First-principles data

BEEF-vdW gives MgB (R-3m) a V/N of 12.7 Å3/atom.
BEEF-vdW gives cubic CaY₂O₄ (Fd3̄m) a V/N of 16.2 Å3/atom.